a study of an altermagnet's splitting in HSE06 (with r²SCAN's k-mesh correction) run on O4ReSi (Cmcm, No. 63) (remark: from a coarse k-mesh) finished: mean altermagnetic splitting in HSE06 = 0.005 eV
a test of r²SCAN's magnetic order (no splitting calculated) run on O5PRu (C2/c, No. 15) finished: mean altermagnetic splitting in HSE06 = 0.000 eV
a test of r²SCAN's magnetic order (no splitting calculated) run on double perovskite Ba2ErO6Ru finished: mean altermagnetic splitting in HSE06 = 0.000 eV
a test of r²SCAN's magnetic order (no splitting calculated) run on V2ClF5 (Imm2) finished: mean altermagnetic splitting in HSE06 = 0.000 eV
a study of an altermagnet's splitting in HSE06 (with r²SCAN's k-mesh correction) run on FeHO2 (Pca21, No. 29) finished: mean altermagnetic splitting in HSE06 = 0.086 eV
a study of an altermagnet's splitting in HSE06 (with r²SCAN+U+rVV10's k-mesh correction) run on Mn2SnBr6 (Pnnm) finished: mean altermagnetic splitting in HSE06 = 0.042 eV
a study of an altermagnet's splitting in HSE06 (with r²SCAN+U's k-mesh correction) run on CrF6Mn2 (P21/c, No. 14) finished: mean altermagnetic splitting in HSE06 = 0.009 eV
a study of an altermagnet's splitting in HSE06 (with r²SCAN's k-mesh correction) run on AgF4Ni (P21/c, No. 14) (remark: from a coarse k-mesh) finished: mean altermagnetic splitting in HSE06 = 0.032 eV
a test of r²SCAN+U's magnetic order (no splitting calculated) run on F4FeLi (Pbcn, No. 60) finished: mean altermagnetic splitting in HSE06 = 0.000 eV
a study of an altermagnet's splitting in HSE06 (with r²SCAN's k-mesh correction) run on H2NiO2 (Pmn21, No. 31) (remark: from a coarse k-mesh) finished: mean altermagnetic splitting in HSE06 = 0.082 eV